Computed values

[SG4] orthorhombic lanthanum osmium boride LaOs₂B₂ (No. 70), neutral Xe interstitial, 30-atom supercell, elemental reference states (remark: doubtful: it includes the strain energy of another functional's geometry): formation energy E_f = 8.85 eV
[PET-MAD-S 1.6 (machine-learned potential)] Au4In3Sn3Sb2 (Cm), neutral Sn-on-In antisite (site 3 of 3), 36-atom cell, from the pure elements (remark: doubtful): formation energy E_f = 0.36 eV
[SevenNet-l3i5 (machine-learned potential)] trigonal GaGeSb (No. 164), neutral Sb-on-Ge antisite defect, 24-atom supercell, elemental reference states: formation energy E_f = 0.58 eV
[r2SCAN] tetragonal intermetallic RuCo₂Cu (No. 123), neutral vacant Ru site, 32-atom supercell, elemental reference states: formation energy E_f = 1.97 eV
[MACE-MPA-0 (machine-learned potential)] LaZrCo10 (Pmmm), neutral Co vacancy (site 3 of 5), 24-atom cell, from the pure elements: formation energy E_f = 1.04 eV
[optB86b-vdW] GaAl5Sb6 (R3), neutral Ga-on-Al antisite (site 2 of 3), 48-atom cell, from the pure elements (remark: doubtful: it includes the strain energy of another functional's geometry): formation energy E_f = 0.10 eV
[PET-OMat-S (machine-learned potential)] rhombohedral Ga₃In₄P₂As₅ (No. 160), neutral As-on-P antisite defect (site 1 of 2), 42-atom supercell, elemental reference states: formation energy E_f = -0.10 eV
[MACE-MPA-0 (machine-learned potential)] orthorhombic intermetallic Ru₃CoRh₂Al₆ (No. 65), neutral vacant Ru site (site 1 of 2), 36-atom supercell, elemental reference states: formation energy E_f = 1.65 eV
[r²SCAN+SOC] tetragonal intermetallic TaCu₄Zn₅ (No. 123), neutral Cu-on-Ta antisite defect, 40-atom supercell, elemental reference states (remark: doubtful: it includes the strain energy of another functional's geometry): formation energy E_f = 0.74 eV
[PBEsol] Ti2NbMn3 (P4/mmm), neutral Mn vacancy (next to 8 Ti), 24-atom cell, from the pure elements: formation energy E_f = 2.11 eV
[LDA] tetragonal silver indium aluminum selenide AgIn₄AlSe₈ (No. 111), neutral O interstitial, 28-atom supercell, elemental reference states (remark: doubtful: it includes the strain energy of another functional's geometry): formation energy E_f = -1.74 eV
[LDA] trigonal yttrium indium selenide YInSe₃ (No. 156), neutral vacant Se site (next to 1 In), 35-atom supercell, elemental reference states (remark: doubtful: it includes the strain energy of another functional's geometry): formation energy E_f = 2.11 eV
[HSE06] tetragonal scandium rhodium aluminum boride Sc₂Rh₅AlB₂ (No. 127), neutral Rh-on-Al antisite defect, 40-atom supercell, elemental reference states (remark: doubtful: it includes the strain energy of another functional's geometry): formation energy E_f = 3.60 eV
[HSE06] Ga3AsSb2 (Pmm2), neutral Li interstitial, 24-atom cell, from the pure elements (remark: doubtful: it includes the strain energy of another functional's geometry): formation energy E_f = 0.22 eV
[MS-PBEl] cubic intermetallic Pd₂ZnIn (No. 225), neutral vacant Pd site, 32-atom supercell, elemental reference states (remark: doubtful: it includes the strain energy of another functional's geometry): formation energy E_f = 0.91 eV
[PBEsol] Ca2Ga2Al5 (P4/mmm), neutral Al vacancy (12-fold site), 36-atom cell, from the pure elements: formation energy E_f = 0.53 eV